{"compound": "GaAs", "space_group": "F-43m, No. 216", "system": "(110) cleavage, both surfaces Ga–As terminated, initial interplanar distance 2.00 Å at the cleavage plane", "method": "DFT (r2SCAN)", "unrelaxed E_sep (opening δ = 1.05 Å) [J/m²]": 1.391, "unrelaxed E_sep (opening δ = 1.4 Å) [J/m²]": 1.806, "unrelaxed E_sep (opening δ = 1.9 Å) [J/m²]": 2.165, "unrelaxed E_sep (opening δ = 2.6 Å) [J/m²]": 2.380, "unrelaxed E_sep (opening δ = 3.6 Å) [J/m²]": 2.466, "unrelaxed W_sep at large separation [J/m²]": 2.496}
{"compound": "Co", "space_group": "P63/mmc, No. 194", "system": "(0001) cleavage through a layer of substitutional Sc on Co sites, scandium sheet concentration 4.78/nm², equivalent to 1 in every 4 primitive planar cells, neutral supercell, split at an interlayer distance of 1.98 Å", "method": "DFT (PBEsol)", "unrelaxed E_sep (opening δ = 2.2 Å) [J/m²]": 4.362, "unrelaxed W_sep at large separation [J/m²]": 4.759}
{"compound": "BN", "space_group": "P63/mmc, No. 194", "system": "(10-10) cleavage, layered hexagonal phase, interplanar spacing of 1.44 Å at the cut, mixed B/N termination on both faces", "method": "r2SCAN+rVV10", "unrelaxed E_sep (opening δ = 0.15 Å) [J/m²]": 0.570, "unrelaxed E_sep (opening δ = 0.3 Å) [J/m²]": 1.791, "unrelaxed E_sep (opening δ = 0.45 Å) [J/m²]": 3.222, "unrelaxed E_sep (opening δ = 0.6 Å) [J/m²]": 4.654, "unrelaxed E_sep (opening δ = 0.8 Å) [J/m²]": 6.410, "unrelaxed E_sep (opening δ = 1.05 Å) [J/m²]": 8.260}
{"compound": "SrTiO3", "space_group": "Pm-3m, No. 221", "system": "(100) cleavage, cubic perovskite structure, cut between atomic planes 1.95 Å apart, with Sr and O outermost on one side and Ti and O on the other", "method": "DFT (r2SCAN)", "remark": "in r2SCAN the structure is unstable, or nearly so, even before it's strained", "unrelaxed E_sep (opening δ = 0.15 Å) [J/m²]": 0.119, "unrelaxed E_sep (opening δ = 0.3 Å) [J/m²]": 0.382, "unrelaxed E_sep (opening δ = 0.45 Å) [J/m²]": 0.693, "unrelaxed E_sep (opening δ = 0.6 Å) [J/m²]": 1.003, "unrelaxed E_sep (opening δ = 0.8 Å) [J/m²]": 1.379, "unrelaxed E_sep (opening δ = 1.05 Å) [J/m²]": 1.762}
{"compound": "LiNbO3", "space_group": "R3c", "system": "cleavage on the (01-12) plane, LiNbO3-type structure, cut between atomic planes 0.98 Å apart, with Li outermost on one side and O on the other", "method": "DFT (r2SCAN)", "unrelaxed E_sep (opening δ = 0.15 Å) [J/m²]": 0.100, "unrelaxed E_sep (opening δ = 0.3 Å) [J/m²]": 0.328, "unrelaxed E_sep (opening δ = 0.45 Å) [J/m²]": 0.606, "unrelaxed E_sep (opening δ = 0.49 Å) [J/m²]": 0.683, "unrelaxed E_sep (opening δ = 0.6 Å) [J/m²]": 0.895, "unrelaxed E_sep (opening δ = 0.8 Å) [J/m²]": 1.252}
{"compound": "Al", "space_group": "Fm-3m", "system": "cleavage through a sheet of W on Al sites in the (111) plane, 3.63 W per nm² or 1 per 4 primitive cells of the plane, neutral cell, cut between atomic planes 2.30 Å apart", "method": "DFT (r2SCAN)", "unrelaxed E_sep (opening δ = 0.25 Å) [J/m²]": 0.190, "unrelaxed E_sep (opening δ = 0.45 Å) [J/m²]": 0.499, "unrelaxed E_sep (opening δ = 0.51 Å) [J/m²]": 0.600, "unrelaxed E_sep (opening δ = 0.65 Å) [J/m²]": 0.833, "unrelaxed E_sep (opening δ = 0.9 Å) [J/m²]": 1.203, "unrelaxed E_sep (opening δ = 1.4 Å) [J/m²]": 1.712}
{"compound": "Cu", "space_group": "Fm-3m, No. 225", "system": "(111) cleavage through a layer of substitutional Te on Cu sites, tellurium sheet concentration 4.52/nm², equivalent to 1 in every 4 primitive planar cells, neutral supercell, split at an interlayer distance of 2.06 Å", "method": "DFT (r2SCAN)", "unrelaxed W_sep at large separation [J/m²]": 1.757}
{"compound": "Rh", "space_group": "Fm-3m, No. 225", "system": "(111) cleavage through a layer of substitutional Si on Rh sites, silicon sheet concentration 4.0/nm², equivalent to 1 in every 4 primitive planar cells, neutral supercell, split at an interlayer distance of 2.19 Å", "method": "DFT (r2SCAN)", "unrelaxed W_sep at large separation [J/m²]": 4.359}
{"compound": "TiN", "space_group": "Fm-3m, No. 225", "system": "(111) cleavage, complementary N- and Ti-terminated surfaces, initial interplanar distance 1.22 Å at the cleavage plane", "method": "DFT (r2SCAN)", "remark": "r2SCAN probably overstates the clean faces' magnetism", "unrelaxed E_sep (opening δ = 0.15 Å) [J/m²]": 0.245, "unrelaxed E_sep (opening δ = 0.3 Å) [J/m²]": 0.869, "unrelaxed E_sep (opening δ = 0.45 Å) [J/m²]": 1.731, "unrelaxed E_sep (opening δ = 0.6 Å) [J/m²]": 2.712, "unrelaxed E_sep (opening δ = 0.67 Å) [J/m²]": 3.186, "unrelaxed E_sep (opening δ = 0.8 Å) [J/m²]": 4.062}
{"compound": "WC", "space_group": "P-6m2, No. 187", "system": "(11-20) cleavage, WC structure, interlayer spacing of 1.46 Å at the cut, mixed W/C termination on both faces", "method": "DFT (r2SCAN)", "remark": "r2SCAN probably overstates the clean faces' magnetism", "unrelaxed E_sep (opening δ = 0.15 Å) [J/m²]": 0.315, "unrelaxed E_sep (opening δ = 0.3 Å) [J/m²]": 1.073, "unrelaxed E_sep (opening δ = 0.45 Å) [J/m²]": 2.056, "unrelaxed E_sep (opening δ = 0.55 Å) [J/m²]": 2.760, "unrelaxed E_sep (opening δ = 0.6 Å) [J/m²]": 3.113, "unrelaxed E_sep (opening δ = 0.8 Å) [J/m²]": 4.468}
{"compound": "C", "space_group": "Fd-3m, No. 227", "system": "(111) cleavage, cut across the 1.54 Å interlayer gap", "method": "DFT (r2SCAN)", "unrelaxed E_sep (opening δ = 0.15 Å) [J/m²]": 0.614, "unrelaxed E_sep (opening δ = 0.3 Å) [J/m²]": 1.936, "unrelaxed E_sep (opening δ = 0.45 Å) [J/m²]": 3.501, "unrelaxed E_sep (opening δ = 0.6 Å) [J/m²]": 5.087, "unrelaxed E_sep (opening δ = 0.8 Å) [J/m²]": 7.064, "unrelaxed E_sep (opening δ = 1.05 Å) [J/m²]": 9.100}
{"compound": "TaAl3", "space_group": "I4/mmm", "system": "cleavage on the (001) plane, D022 structure, cut between atomic planes 2.12 Å apart, with Al outermost on one side and Ta and Al on the other", "method": "DFT (r2SCAN)", "unrelaxed E_sep (opening δ = 0.15 Å) [J/m²]": 0.118, "unrelaxed E_sep (opening δ = 0.3 Å) [J/m²]": 0.416, "unrelaxed E_sep (opening δ = 0.45 Å) [J/m²]": 0.819, "unrelaxed E_sep (opening δ = 0.6 Å) [J/m²]": 1.271, "unrelaxed E_sep (opening δ = 0.65 Å) [J/m²]": 1.421, "unrelaxed E_sep (opening δ = 0.8 Å) [J/m²]": 1.882}
{"compound": "HfO2", "space_group": "P21/c, No. 14", "system": "(001) cleavage, baddeleyite-type, setting with a < b < c and β = 100°, cut at an interlayer spacing of 0.21 Å, O termination on both faces", "method": "DFT (r2SCAN)", "unrelaxed E_sep (opening δ = 0.15 Å) [J/m²]": 0.189, "unrelaxed E_sep (opening δ = 0.3 Å) [J/m²]": 0.630, "unrelaxed E_sep (opening δ = 0.45 Å) [J/m²]": 1.179, "unrelaxed E_sep (opening δ = 0.49 Å) [J/m²]": 1.332, "unrelaxed E_sep (opening δ = 0.6 Å) [J/m²]": 1.748, "unrelaxed E_sep (opening δ = 0.8 Å) [J/m²]": 2.452}
{"compound": "Ru", "space_group": "Fm-3m, No. 225", "system": "(100) cleavage, cut across the 1.89 Å interlayer gap", "method": "DFT (r2SCAN)", "remark": "r2SCAN probably overstates the clean faces' magnetism", "unrelaxed E_sep (opening δ = 1.4 Å) [J/m²]": 4.742, "unrelaxed E_sep (opening δ = 1.9 Å) [J/m²]": 5.732, "unrelaxed E_sep (opening δ = 2.6 Å) [J/m²]": 6.390, "unrelaxed E_sep (opening δ = 3.6 Å) [J/m²]": 6.687, "unrelaxed W_sep at large separation [J/m²]": 6.771}
{"compound": "Si", "space_group": "Fd-3m, No. 227", "system": "(111) cleavage through a layer of substitutional Sn on Si sites, tin sheet concentration 1.95/nm², equivalent to 1 in every 4 primitive planar cells, neutral supercell, split at an interlayer distance of 2.36 Å", "method": "DFT (r2SCAN)", "unrelaxed E_sep (opening δ = 0.25 Å) [J/m²]": 0.239, "unrelaxed E_sep (opening δ = 0.45 Å) [J/m²]": 0.616, "unrelaxed E_sep (opening δ = 0.61 Å) [J/m²]": 0.953, "unrelaxed E_sep (opening δ = 0.65 Å) [J/m²]": 1.038, "unrelaxed E_sep (opening δ = 0.9 Å) [J/m²]": 1.553, "unrelaxed E_sep (opening δ = 1.4 Å) [J/m²]": 2.408}
{"compound": "TiSi2", "space_group": "Fddd", "system": "cleavage on the (110) plane, C54 structure, axes b < a < c, cut between atomic planes 0.72 Å apart, with Si outermost on both sides", "method": "DFT (r2SCAN)", "remark": "r2SCAN probably overstates the clean faces' magnetism", "unrelaxed E_sep (opening δ = 1.05 Å) [J/m²]": 2.604, "unrelaxed E_sep (opening δ = 1.4 Å) [J/m²]": 3.453, "unrelaxed E_sep (opening δ = 1.9 Å) [J/m²]": 4.214, "unrelaxed E_sep (opening δ = 2.6 Å) [J/m²]": 4.636, "unrelaxed E_sep (opening δ = 3.6 Å) [J/m²]": 4.842, "unrelaxed W_sep at large separation [J/m²]": 4.931}
{"compound": "PbS", "space_group": "Fm-3m, No. 225", "system": "(100) cleavage, both surfaces Pb–S terminated, initial interplanar distance 2.99 Å at the cleavage plane", "method": "DFT (r2SCAN)", "unrelaxed E_sep (opening δ = 1.4 Å) [J/m²]": 0.489, "unrelaxed E_sep (opening δ = 1.9 Å) [J/m²]": 0.566, "unrelaxed E_sep (opening δ = 2.6 Å) [J/m²]": 0.605, "unrelaxed E_sep (opening δ = 3.6 Å) [J/m²]": 0.632, "unrelaxed W_sep at large separation [J/m²]": 0.641}
{"compound": "Fe", "space_group": "Im-3m, No. 229", "system": "(110) cleavage through a layer of substitutional Ni on Fe sites, nickel sheet concentration 4.55/nm², equivalent to 1 in every 4 primitive planar cells, neutral supercell, split at an interlayer distance of 1.97 Å", "method": "DFT (PBEsol)", "unrelaxed E_sep (opening δ = 0.25 Å) [J/m²]": 0.411, "unrelaxed E_sep (opening δ = 0.45 Å) [J/m²]": 1.072, "unrelaxed E_sep (opening δ = 0.56 Å) [J/m²]": 1.479, "unrelaxed E_sep (opening δ = 0.65 Å) [J/m²]": 1.815, "unrelaxed E_sep (opening δ = 0.9 Å) [J/m²]": 2.695, "unrelaxed E_sep (opening δ = 1.4 Å) [J/m²]": 4.002}
{"compound": "ZrC", "space_group": "Fm-3m, No. 225", "system": "(111) cleavage, complementary Zr- and C-terminated surfaces, initial interplanar distance 1.36 Å at the cleavage plane", "method": "DFT (r2SCAN)", "remark": "the electronic state may change as the cut opens; r2SCAN probably overstates the clean faces' magnetism", "unrelaxed E_sep (opening δ = 0.15 Å) [J/m²]": 0.223, "unrelaxed E_sep (opening δ = 0.3 Å) [J/m²]": 0.805, "unrelaxed E_sep (opening δ = 0.45 Å) [J/m²]": 1.620, "unrelaxed E_sep (opening δ = 0.6 Å) [J/m²]": 2.566, "unrelaxed E_sep (opening δ = 0.73 Å) [J/m²]": 3.429, "unrelaxed E_sep (opening δ = 0.8 Å) [J/m²]": 3.896}
{"compound": "MoSi2", "space_group": "I4/mmm, No. 139", "system": "(100) cleavage, C11b-type, cleavage between two mixed Mo–Si planes spaced 1.60 Å apart", "method": "DFT (r2SCAN)", "unrelaxed E_sep (opening δ = 0.15 Å) [J/m²]": 0.166, "unrelaxed E_sep (opening δ = 0.3 Å) [J/m²]": 0.582, "unrelaxed E_sep (opening δ = 0.45 Å) [J/m²]": 1.144, "unrelaxed E_sep (opening δ = 0.6 Å) [J/m²]": 1.774, "unrelaxed E_sep (opening δ = 0.8 Å) [J/m²]": 2.617, "unrelaxed E_sep (opening δ = 1.05 Å) [J/m²]": 3.537}
{"compound": "CdTe", "space_group": "F-43m, No. 216", "system": "(111) cleavage, complementary Cd- and Te-terminated surfaces, initial interplanar distance 2.84 Å at the cleavage plane", "method": "DFT (r2SCAN)", "unrelaxed E_sep (opening δ = 1.05 Å) [J/m²]": 0.690, "unrelaxed E_sep (opening δ = 1.4 Å) [J/m²]": 0.912, "unrelaxed E_sep (opening δ = 1.9 Å) [J/m²]": 1.147, "unrelaxed E_sep (opening δ = 2.6 Å) [J/m²]": 1.331, "unrelaxed E_sep (opening δ = 3.6 Å) [J/m²]": 1.437}